Relaxed structures from a DFT study of interstitial O near the interface of orthorhombic Hf0.5Zr0.5O2(100) on amorphous SiO2

They can include metastable forms and reference structures, such as a clean host or a free molecule. Learned potentials proposed many of the starting structures, and made any amorphous part.

A periodic cell (Hf25O175Si37Zr25, charge -2), relaxed in HSE06:
262
Lattice="11.3069 0 0 0.0483 11.343 0 0 0 25.8547" pbc="T T T"
O 2.946 5.98 0.094
O 5.062 7.595 0.148
O 9.747 7.96 0.066
O 11.275 10.157 0.129
O 6.731 1.065 0.207
O 7.344 8.873 0.179
O 9.325 1.889 0.291
O 0.443 6.806 0.262
O 4.914 4.115 0.388
O 2.52 10.87 0.447
Hf 3.641 9.169 0.904
Zr 2.388 1.818 1.042
Zr 9.127 4.142 0.989
Hf 1.135 5.001 1.026
Zr 4.661 5.808 1.307
Zr 11.308 8.517 1.334
Zr 6.777 10.668 1.328
Hf 5.896 2.774 1.401
Hf 8.207 7.399 1.376
Hf 10.438 0.586 1.462
O 1.938 8.526 1.826
O 8.736 10.812 1.762
O 4.198 1.661 1.883
O 10.931 3.716 1.859
O 6.601 6.201 1.855
O 5.136 10.151 2.338
O 7.662 3.34 2.444
O 0.893 1.079 2.483
O 2 3.381 2.5
O 3.078 5.577 2.562
O 8.883 5.616 2.577
O 4.197 7.85 2.553
O 9.79 7.949 2.596
O 10.938 10.229 2.695
O 6.447 1.044 2.769
O 0.642 6.221 2.83
O 7.37 8.816 2.821
O 5.253 4.147 2.962
O 9.788 1.643 3.119
O 2.955 10.912 3.524
Zr 2.43 7.343 3.572
Zr 0.25 2.846 3.661
Zr 7.049 5.158 3.674
Zr 4.588 0.605 3.782
Zr 9.171 9.724 3.759
Hf 5.611 8.637 3.92
Hf 7.941 1.84 4.039
Hf 10.297 6.357 4.039
Hf 3.41 4.142 4.051
Hf 1.092 10.831 4.059
O 0.966 8.587 4.264
O 5.837 6.605 4.443
O 10.338 4.27 4.492
O 8.012 11.158 4.511
O 3.553 2.143 4.595
O 5.143 10.335 4.979
O 0.61 1.294 5.107
O 7.311 3.599 5.054
O 2.751 5.874 5.078
O 9.576 8.126 5.065
O 1.659 3.64 5.24
O 8.471 5.87 5.193
O 3.887 8.132 5.16
O 10.518 10.459 5.229
O 6.142 1.374 5.38
O 7.044 8.861 5.575
O 9.207 2.048 5.734
O 4.761 4.388 5.669
O 0.105 6.499 5.742
O 1.653 10.295 5.947
Zr 0.142 8.703 6.218
Zr 9.132 4.12 6.282
Zr 4.571 6.413 6.288
Zr 6.809 10.912 6.28
Zr 2.338 1.941 6.413
O 3.628 0.387 6.622
Hf 8.157 7.489 6.582
Hf 3.472 9.655 6.591
Hf 10.387 0.664 6.653
Hf 5.886 3.011 6.718
Hf 1.335 5.199 6.685
O 6.453 6.338 7.076
O 1.903 8.147 7.07
O 10.913 3.974 7.161
O 8.627 10.917 7.189
O 4.035 2.488 7.583
O 9.933 8.022 7.642
O 5.428 10.161 7.621
O 0.899 1.126 7.669
O 7.671 3.47 7.713
O 3.173 5.619 7.657
O 8.816 5.753 7.817
O 4.267 7.976 7.831
O 10.982 10.267 7.84
O 6.375 1.241 7.979
O 1.849 3.474 7.976
O 7.529 8.598 8.316
O 9.768 1.769 8.416
O 5.392 4.226 8.443
O 0.752 6.187 8.417
O 2.979 10.389 8.55
Zr 4.484 0.555 8.613
Zr 7.003 5.357 8.907
Zr 2.494 7.414 8.883
Zr 9.188 9.779 8.872
Zr 0.13 2.913 8.999
Hf 3.527 3.907 9.213
Hf 10.227 6.499 9.179
Hf 1.145 10.808 9.192
Hf 5.671 8.802 9.27
Hf 7.883 1.971 9.355
O 1.107 8.708 9.634
O 5.743 6.708 9.706
O 10.315 4.418 9.828
O 3.491 1.839 9.979
O 8.293 11.333 9.96
O 5.21 10.639 10.13
O 0.573 1.221 10.155
O 2.766 5.802 10.217
O 9.578 8.214 10.251
O 7.34 3.805 10.397
O 8.445 6.05 10.406
O 10.689 10.39 10.378
O 1.606 3.517 10.65
O 3.894 8.243 10.559
O 6.343 1.581 10.757
O 6.987 9.026 10.939
O 4.655 4.263 11.016
O 11.298 6.576 11.037
O 9.198 2.275 11.091
O 2.188 10.821 11.177
Zr 4.46 6.394 11.391
Zr 0.107 8.678 11.45
Zr 2.153 1.556 11.511
Zr 9.055 4.336 11.475
Hf 9.97 0.465 11.648
Zr 6.702 11.059 11.647
Hf 1.25 5.265 11.799
Hf 8.198 7.622 11.817
Hf 5.931 3.093 12.121
O 6.378 6.365 12.157
O 1.791 8.235 12.313
Hf 3.315 9.494 12.303
O 10.858 4.02 12.519
O 0.239 1.507 12.643
O 8.431 11.2 12.575
O 3.003 5.824 12.802
O 9.854 8.23 12.889
O 3.404 1.032 13.009
O 8.777 5.864 12.985
O 5.11 10.429 13.041
O 10.941 10.374 12.951
O 6.028 1.303 13.18
O 4.599 7.731 13.17
O 1.878 3.299 13.289
O 7.49 3.835 13.25
Si 0.267 2.904 13.416
O 7.251 8.304 13.531
O 4.529 3.455 13.593
Si 6.087 7.238 13.557
O 0.797 5.859 13.74
Si 4.735 0.524 13.775
Si 10.309 9.326 14.01
Si 7.828 5.196 14.13
O 2.694 9.87 14.192
Si 2.266 6.143 14.282
Si 3.155 3.537 14.378
O 6.496 6.042 14.621
O 0.27 8.768 14.835
O 11.029 2.713 14.885
O 9.184 9.63 15.14
O 2.885 4.923 15.16
O 2.49 7.45 15.189
Si 1.848 8.941 15.174
O 4.701 0.648 15.418
O 2.851 2.4 15.504
O 8.714 5.022 15.477
O 0.368 0.315 16.007
Si 11.065 1.788 16.198
Si 4.081 1.824 16.365
O 5.079 3.11 16.541
O 9.537 7.378 16.477
O 9.52 1.586 16.632
Si 9.222 8.965 16.622
Si 9.417 5.789 16.717
O 1.769 9.55 16.706
O 10.808 5.036 17.078
Si 0.55 10.507 17.161
O 0.545 2.648 17.32
O 7.5 3.05 17.38
O 7.794 9.152 17.425
O 10.442 9.715 17.403
Si 6.029 3.555 17.759
O 3.655 1.404 17.885
Si 8.721 2.166 17.901
Si 11.094 3.825 18.125
O 6.074 5.14 18.124
O 8.615 5.57 18.088
O 0.861 11.329 18.533
O 9.752 3.112 18.728
O 8.136 0.935 18.753
Si 7.091 8.902 18.885
Si 7.316 5.792 18.974
O 5.533 2.747 19.066
O 5.481 9.067 19.173
O 0.692 4.318 19.34
O 7.296 7.361 19.276
Si 4.231 1.838 19.353
O 1.353 6.863 19.691
O 7.819 9.921 19.907
Si 8.483 0.017 20.029
O 0.602 9.325 20.023
Si 0.348 10.902 20.005
O 4.688 0.519 20.141
O 10.1 11.177 20.159
O 3.284 2.632 20.419
O 7.441 5.013 20.374
Si 1.188 5.41 20.386
O 3.121 8.705 20.427
Si 1.589 8.204 20.568
Si 4.727 8.783 20.603
O 2.634 5.048 20.97
O 1.014 0.335 21.21
O 8.012 0.791 21.337
O 5.078 4.3 21.281
O 5.252 7.428 21.315
Si 3.56 3.852 21.488
O 0.174 5.532 21.643
Si 4.694 0.147 21.722
Si 6.605 4.563 21.676
O 5.101 9.927 21.689
O 1.073 7.936 22.08
O 7.276 3.209 22.215
O 3.282 0.376 22.405
O 5.751 1.054 22.535
Si 7.258 1.624 22.461
Si 1.71 0.576 22.641
O 6.585 5.743 22.782
Si 0.474 6.613 22.826
Si 5.539 6.98 22.85
O 3.341 3.599 23.072
O 1.39 2.055 23.211
O 4.169 6.591 23.582
O 10.444 6.765 23.702
O 6.248 8.186 23.681
O 8.068 1.39 23.834
O 1.68 6.165 23.777
O 1.29 10.841 23.759
Si 2.488 2.791 24.208
Si 2.902 6.87 24.587
O 3.296 1.69 25.038
O 2.788 8.417 25.02
Si 5.98 8.654 25.189
Si 7.926 1.903 25.341
Si 10.249 6.446 25.303
Si 1.194 11.016 25.356
O 1.861 3.546 25.549
O 10.716 4.822 25.586
O 5.268 10.061 25.558
O 7.455 3.408 25.676
O 0.608 1.14 25.821
O 8.669 5.903 25.808

A periodic cell (Hf25O175Si37Zr25, charge +2), relaxed in HSE06:
262
Lattice="11.3069 0 0 0.0483 11.343 0 0 0 25.8547" pbc="T T T"
O 9.683 7.986 0.01
O 10.99 10.334 0.013
O 0.701 1.196 0.097
O 5.059 7.463 0.148
O 6.746 1.008 0.25
O 2.917 5.988 0.182
O 7.294 8.858 0.228
O 9.323 1.887 0.291
O 0.344 6.827 0.282
O 2.226 10.424 0.312
O 4.814 4.005 0.444
Hf 3.546 8.803 0.804
Zr 9.108 4.138 0.968
Hf 1.058 5.044 0.981
Zr 2.451 2.075 1.093
Zr 11.251 8.638 1.179
Zr 4.697 5.713 1.332
O 2.921 11.2 1.327
Hf 5.966 2.765 1.431
Hf 8.234 7.39 1.403
Zr 6.811 10.62 1.361
Hf 10.434 0.684 1.525
O 1.828 8.286 1.812
O 8.76 10.831 1.828
O 10.91 3.699 1.851
O 6.618 6.178 1.869
O 4.246 1.721 1.971
O 7.734 3.379 2.482
O 2.006 3.555 2.502
O 0.962 1.192 2.569
O 8.913 5.662 2.595
O 4.193 7.957 2.605
O 9.904 7.983 2.555
O 5.346 10.268 2.614
O 2.784 10.663 2.611
O 3.259 5.649 2.707
O 11.02 10.284 2.669
O 6.528 1.145 2.803
O 0.696 6.131 2.944
O 7.455 8.761 2.893
O 5.32 4.119 3.006
O 9.817 1.677 3.179
Zr 2.429 7.365 3.628
Zr 0.264 2.953 3.683
Zr 7.083 5.176 3.696
Zr 9.228 9.746 3.733
Zr 4.803 0.673 3.786
Hf 10.309 6.354 4.041
Hf 5.637 8.665 4
Hf 8 1.894 4.09
Hf 3.457 4.155 4.082
Hf 1.103 10.989 4.074
O 3.527 2.063 4.506
O 5.86 6.606 4.479
O 1.278 8.883 4.465
O 10.329 4.301 4.553
O 8.098 11.163 4.561
O 0.472 1.381 5.105
O 7.301 3.622 5.102
O 2.761 5.881 5.143
O 9.579 8.16 5.05
O 5.046 10.415 5.102
O 8.495 5.887 5.24
O 3.95 8.143 5.235
O 6.176 1.347 5.345
O 1.705 3.61 5.263
O 10.729 10.455 5.262
O 6.99 8.892 5.647
O 2.528 11.151 5.566
O 4.714 4.339 5.735
O 0.215 6.603 5.71
O 9.163 2.089 5.813
Zr 2.322 1.865 6.324
Zr 4.585 6.419 6.312
Zr 0.084 8.672 6.287
Zr 9.11 4.154 6.361
Zr 6.872 10.929 6.351
Hf 8.123 7.484 6.618
Hf 3.647 9.743 6.639
Hf 10.36 0.709 6.689
Hf 5.865 2.956 6.723
Hf 1.375 5.199 6.696
O 6.435 6.299 7.123
O 1.923 8.633 7.12
O 4.144 1.81 7.205
O 10.954 4.051 7.193
O 8.69 10.894 7.196
O 0.857 1.171 7.615
O 9.907 8.006 7.638
O 3.16 5.725 7.702
O 5.413 10.289 7.682
O 7.638 3.496 7.756
O 11.036 10.272 7.831
O 8.775 5.755 7.861
O 4.274 8.047 7.85
O 6.532 1.219 7.983
O 1.997 3.455 7.952
O 0.768 6.336 8.346
O 7.524 8.641 8.308
O 3.062 10.901 8.326
O 9.793 1.817 8.44
O 5.251 4.017 8.434
Zr 2.517 7.484 8.908
Zr 9.235 9.78 8.916
Zr 4.76 0.695 8.993
Zr 0.201 2.944 8.991
Zr 6.951 5.278 8.956
Hf 10.225 6.465 9.21
Hf 1.229 10.872 9.171
Hf 5.71 8.758 9.315
Hf 7.944 1.977 9.393
Hf 3.433 4.085 9.393
O 1.219 8.816 9.648
O 5.708 6.668 9.686
O 10.331 4.406 9.847
O 3.548 2.016 10.012
O 8.316 11.327 9.977
O 0.65 1.27 10.114
O 9.615 8.202 10.234
O 2.736 5.881 10.265
O 5.16 10.521 10.261
O 7.314 3.758 10.427
O 8.428 6.019 10.417
O 10.729 10.426 10.376
O 3.905 8.252 10.533
O 6.207 1.5 10.634
O 1.623 3.59 10.645
O 7.042 9.012 10.929
O 11.327 6.601 11.026
O 4.678 4.365 11.057
O 2.271 10.89 11.108
O 9.17 2.256 11.156
Zr 2.181 1.587 11.543
Zr 9.046 4.325 11.527
Zr 4.452 6.462 11.467
Zr 0.145 8.711 11.466
Hf 9.993 0.45 11.692
Zr 6.744 11.008 11.706
Hf 1.23 5.308 11.888
Hf 8.242 7.609 11.855
Hf 5.902 3.091 12.138
O 6.385 6.443 12.154
O 1.843 8.284 12.271
Hf 3.36 9.567 12.342
O 10.867 4.023 12.543
O 0.279 1.518 12.603
O 8.456 11.168 12.605
O 3.016 5.846 12.846
O 9.906 8.224 12.884
O 3.465 0.978 12.973
O 8.777 5.854 13.003
O 10.967 10.364 12.957
O 6.074 1.306 13.14
O 5.193 10.424 13.098
O 7.449 3.866 13.229
O 4.621 7.801 13.176
O 1.887 3.294 13.299
Si 0.274 2.89 13.44
O 7.293 8.35 13.522
O 4.512 3.43 13.571
Si 6.111 7.301 13.575
Si 4.796 0.53 13.803
O 0.817 5.881 13.796
Si 10.352 9.305 14.041
Si 7.81 5.204 14.161
O 2.716 9.887 14.192
Si 2.296 6.143 14.347
Si 3.16 3.519 14.413
O 6.492 6.084 14.614
O 0.333 8.736 14.808
O 11.008 2.639 14.875
O 2.903 4.902 15.191
O 2.566 7.464 15.2
Si 1.895 8.942 15.197
O 9.224 9.6 15.155
O 4.756 0.674 15.423
O 2.866 2.356 15.495
O 8.687 4.989 15.487
O 0.348 0.259 16.014
Si 11.043 1.731 16.215
Si 4.097 1.821 16.396
O 9.546 7.335 16.437
O 9.498 1.547 16.636
O 5.064 3.126 16.56
Si 9.234 8.916 16.644
Si 9.42 5.755 16.728
O 1.804 9.538 16.713
O 10.807 4.984 17.049
Si 0.558 10.46 17.176
O 0.544 2.601 17.306
O 7.494 3.035 17.378
O 7.811 9.098 17.441
O 10.472 9.638 17.419
Si 6.032 3.549 17.783
O 3.66 1.382 17.898
Si 8.708 2.144 17.909
Si 11.099 3.786 18.113
O 8.631 5.562 18.103
O 6.087 5.129 18.153
O 0.881 11.255 18.548
O 9.757 3.084 18.721
O 8.112 0.922 18.763
Si 7.103 8.869 18.909
Si 7.335 5.772 19.001
O 5.534 2.725 19.082
O 5.492 9.038 19.196
O 0.72 4.294 19.307
O 7.309 7.335 19.327
Si 4.233 1.818 19.37
O 1.332 6.852 19.712
O 7.829 9.9 19.918
Si 8.474 0.002 20.03
Si 0.336 10.889 20.02
O 4.663 0.495 20.168
O 0.58 9.321 20.195
O 10.095 11.19 20.157
O 3.292 2.618 20.441
O 7.47 4.972 20.392
Si 1.177 5.38 20.371
O 3.115 8.693 20.424
Si 1.599 8.172 20.612
Si 4.718 8.761 20.61
O 2.602 5.024 21.022
O 1.017 0.423 21.155
O 7.997 0.769 21.347
O 5.08 4.326 21.288
O 5.208 7.399 21.345
Si 3.574 3.846 21.489
O 0.136 5.473 21.62
Si 4.678 0.117 21.741
Si 6.617 4.546 21.683
O 5.074 9.896 21.718
O 1.181 7.815 22.149
O 7.244 3.185 22.259
O 3.264 0.353 22.458
Si 7.234 1.595 22.457
Si 1.697 0.623 22.575
O 5.732 1.015 22.572
O 6.608 5.73 22.798
Si 0.471 6.511 22.814
Si 5.52 6.924 22.852
O 3.396 3.548 23.089
O 1.381 2.064 23.248
O 4.169 6.44 23.603
O 10.438 6.741 23.684
O 6.169 8.158 23.719
O 1.162 10.899 23.69
O 8.051 1.356 23.844
O 1.614 5.962 23.829
Si 2.506 2.785 24.204
Si 2.87 6.688 24.538
O 2.72 8.252 24.924
O 3.242 1.669 25.118
Si 5.94 8.597 25.225
Si 0.926 11.13 25.228
Si 7.912 1.86 25.335
Si 10.194 6.447 25.264
O 1.876 3.607 25.53
O 10.684 4.816 25.573
O 7.424 3.364 25.716
O 5.136 9.927 25.729
O 8.642 5.901 25.819

A periodic cell (Hf25O175Si37Zr25, charge -1, net moment 1 μB), relaxed in HSE06:
262
Lattice="11.3069 0 0 0.0483 11.343 0 0 0 25.8547" pbc="T T T"
O 9.706 7.96 0.021
O 11.214 10.222 0.047
O 2.908 5.986 0.096
O 6.758 1.054 0.166
O 4.965 7.646 0.236
O 7.282 8.839 0.249
O 9.329 1.877 0.275
O 0.382 6.776 0.298
O 4.923 4.13 0.383
O 2.46 10.907 0.367
Zr 2.409 1.805 0.961
Zr 9.136 4.117 0.953
Hf 1.149 4.991 0.998
Hf 3.567 9.292 1.085
Zr 11.304 8.566 1.214
Hf 5.918 2.772 1.349
Zr 4.648 5.831 1.279
Zr 6.834 10.679 1.287
Hf 10.464 0.581 1.433
Hf 8.226 7.383 1.4
O 8.79 10.739 1.738
O 4.251 1.603 1.758
O 10.926 3.72 1.85
O 6.591 6.194 1.862
O 1.876 8.434 1.867
O 0.927 1.068 2.445
O 7.683 3.313 2.414
O 2.01 3.365 2.443
O 5.316 10.055 2.4
O 3.121 5.539 2.537
O 8.888 5.599 2.584
O 9.899 7.915 2.559
O 6.472 1.005 2.729
O 4.157 7.872 2.68
O 11.019 10.212 2.682
O 0.687 6.153 2.918
O 5.281 4.06 2.981
O 7.483 8.679 2.952
O 3.018 10.718 2.991
O 9.796 1.629 3.085
Zr 4.594 0.483 3.607
Zr 0.247 2.84 3.617
Zr 2.425 7.294 3.632
Zr 7.062 5.114 3.653
Zr 9.258 9.686 3.725
Hf 7.953 1.812 4.006
Hf 3.421 4.055 3.968
Hf 10.295 6.301 4.019
Hf 5.644 8.558 3.991
Hf 1.257 10.859 3.968
O 3.488 1.971 4.392
O 10.355 4.25 4.535
O 5.837 6.499 4.478
O 1.268 8.779 4.475
O 8.128 11.113 4.511
O 0.507 1.27 5.01
O 7.308 3.559 5.034
O 2.794 5.762 5.005
O 9.596 8.098 5.044
O 5.067 10.329 5.015
O 1.677 3.532 5.201
O 8.49 5.832 5.225
O 6.221 1.278 5.292
O 3.979 8.047 5.32
O 10.736 10.379 5.259
O 7.015 8.844 5.631
O 9.168 2.037 5.742
O 0.222 6.564 5.679
O 2.433 11.045 5.684
O 4.661 4.189 5.75
Zr 2.296 1.767 6.243
Zr 9.084 4.08 6.309
Zr 0.097 8.659 6.269
Zr 6.875 10.88 6.293
Zr 4.603 6.268 6.357
Hf 10.367 0.646 6.607
Hf 5.816 2.772 6.637
Hf 1.327 5.132 6.596
Hf 8.162 7.479 6.588
Hf 3.656 9.683 6.627
O 4.134 1.442 6.948
O 6.5 6.388 7.1
O 1.908 8.636 7.146
O 8.724 10.822 7.137
O 10.94 3.971 7.162
O 2.948 5.909 7.479
O 0.823 1.171 7.588
O 9.924 7.997 7.643
O 5.408 10.236 7.635
O 7.504 3.519 7.706
O 8.815 5.718 7.837
O 11.047 10.262 7.827
O 6.639 1.054 7.909
O 2.059 3.412 7.936
O 4.27 8.009 7.934
O 0.715 6.271 8.328
O 7.544 8.65 8.319
O 9.746 1.83 8.395
O 4.985 4.914 8.397
O 3.068 10.837 8.395
O 5.081 2.9 8.604
Zr 4.74 0.72 8.89
Zr 0.197 2.904 8.936
Zr 7.002 5.356 8.918
Zr 2.478 7.422 8.859
Zr 9.238 9.78 8.888
Hf 10.233 6.467 9.189
Hf 1.225 10.829 9.155
Hf 7.893 1.983 9.335
Hf 5.71 8.787 9.292
Hf 3.469 3.86 9.475
O 1.194 8.774 9.652
O 10.344 4.388 9.83
O 5.847 6.768 9.778
O 8.35 11.335 9.985
O 0.615 1.227 10.104
O 3.456 1.825 10.134
O 2.782 5.821 10.215
O 9.608 8.2 10.242
O 5.205 10.564 10.213
O 7.307 3.791 10.38
O 8.449 6.026 10.41
O 10.72 10.402 10.365
O 3.907 8.245 10.595
O 6.268 1.503 10.682
O 1.618 3.538 10.652
O 0.033 6.594 11.008
O 7.04 9.032 10.969
O 9.143 2.266 11.123
O 4.693 4.298 11.104
O 2.186 10.794 11.182
Zr 4.478 6.435 11.424
Zr 0.135 8.708 11.446
Zr 9.056 4.314 11.473
Hf 9.933 0.446 11.634
Zr 2.11 1.486 11.594
Zr 6.721 11.009 11.693
Hf 1.246 5.288 11.82
Hf 8.22 7.603 11.835
Hf 5.936 3.06 12.141
O 6.393 6.374 12.187
O 1.8 8.235 12.33
Hf 3.33 9.489 12.343
O 10.865 4.031 12.507
O 0.192 1.515 12.623
O 8.434 11.187 12.616
O 3.011 5.83 12.812
O 9.881 8.214 12.88
O 10.94 10.365 12.937
O 3.398 0.942 13.048
O 8.786 5.834 12.989
O 5.151 10.394 13.091
O 6.03 1.276 13.163
O 4.617 7.73 13.205
O 1.877 3.255 13.29
O 7.478 3.824 13.253
Si 0.252 2.909 13.414
O 7.282 8.295 13.549
O 4.52 3.393 13.589
Si 6.109 7.238 13.589
Si 4.755 0.492 13.809
O 0.807 5.841 13.755
Si 10.316 9.315 14.009
Si 7.835 5.181 14.145
O 2.711 9.844 14.225
Si 2.277 6.128 14.302
Si 3.152 3.502 14.387
O 6.508 6.032 14.641
O 0.277 8.759 14.83
O 11.022 2.722 14.878
O 9.182 9.621 15.126
O 2.896 4.894 15.156
O 2.486 7.429 15.217
Si 1.847 8.924 15.203
O 4.741 0.655 15.441
O 2.855 2.366 15.51
O 8.718 5.008 15.487
O 0.353 0.314 15.977
Si 11.059 1.79 16.191
Si 4.094 1.825 16.384
O 9.509 7.378 16.473
O 9.511 1.596 16.605
O 5.066 3.131 16.552
Si 9.196 8.966 16.618
Si 9.409 5.79 16.733
O 1.747 9.55 16.72
O 10.806 5.044 17.079
Si 0.521 10.514 17.145
O 0.541 2.655 17.306
O 7.495 3.062 17.359
O 7.769 9.163 17.417
O 10.418 9.719 17.39
Si 6.032 3.57 17.765
O 3.665 1.403 17.897
Si 8.713 2.17 17.877
Si 11.089 3.826 18.122
O 6.08 5.148 18.149
O 8.616 5.572 18.108
O 0.759 0.026 18.497
O 8.132 0.926 18.707
O 9.745 3.106 18.712
Si 7.069 8.918 18.885
Si 7.319 5.808 18.999
O 5.55 2.75 19.068
O 5.46 9.073 19.187
O 0.676 4.324 19.342
O 7.292 7.381 19.274
Si 4.243 1.851 19.36
O 1.304 6.888 19.682
O 7.795 9.943 19.902
Si 8.461 0.038 20.007
O 0.609 9.372 19.999
Si 0.323 10.941 19.977
O 4.701 0.537 20.152
O 10.075 11.19 20.175
O 3.291 2.66 20.408
O 7.449 5.064 20.419
Si 1.171 5.431 20.374
O 3.103 8.697 20.441
Si 1.559 8.227 20.557
Si 4.707 8.795 20.618
O 2.634 5.089 20.931
O 1.012 0.411 21.142
O 7.969 0.859 21.28
O 5.074 4.351 21.252
O 5.246 7.456 21.35
Si 3.56 3.898 21.455
Si 4.687 0.166 21.732
Si 6.586 4.611 21.704
O 0.183 5.533 21.654
O 5.071 9.942 21.706
O 1.011 7.968 22.061
O 7.235 3.248 22.251
O 3.264 0.417 22.386
Si 7.241 1.655 22.442
Si 1.691 0.635 22.577
O 5.746 1.061 22.559
O 6.529 5.77 22.834
Si 0.446 6.639 22.819
Si 5.501 7.025 22.894
O 3.338 3.658 23.043
O 1.377 2.111 23.162
O 4.117 6.687 23.628
O 10.407 6.755 23.691
O 1.231 10.895 23.676
O 8.097 1.395 23.79
O 1.642 6.256 23.807
O 6.197 8.218 23.758
Si 2.483 2.832 24.154
Si 2.853 6.957 24.64
O 3.29 1.712 24.965
O 2.706 8.478 25.148
Si 7.947 1.895 25.295
Si 10.217 6.424 25.286
Si 5.895 8.675 25.263
Si 1.148 11.065 25.267
O 1.867 3.559 25.517
O 10.708 4.795 25.549
O 7.461 3.395 25.642
O 5.23 10.099 25.643
O 0.59 1.186 25.779
O 8.66 5.881 25.825
